Calculated properties

According to r2SCAN on r2SCAN+rVV10 geometries, intact adsorbed (benzene)(1,3-cyclohexadiene)ruthenium on bare Ru(0001) (coverage 0.99 per nm²) (remark: partly dissociated, with a bond stretched by over 18%; at best metastable, as a reacted form is lower) has a work function after adsorption of 3.57 eV.

According to r2SCAN on r2SCAN+rVV10 geometries, intact adsorbed PH3 on bare (110)-oriented molybdenum surface (adsorbed at an areal density of 0.89/nm²) (remark: at best metastable, as a reacted form is lower) has a work function after adsorption of 4.39 eV.